BaAgGaSn₂ (No. 119)
functional: r²SCAN
ΔEf: -0.4 eV/atom